Calculated properties

BaO3Re (P63/mmc) was studied in HSE, where its computed electronic band gap equals 2.36 eV.